Computed values

1. La2DyAg in I4/mmm: DFT-PBEsol density 7.816 g/cm³, mean distance to the nearest neighbour 3.240 Å, lattice constant a 5.217 Å, lattice constant c 17.12 Å, mean distance from the Dy site to its 4 nearest neighbours 3.100 Å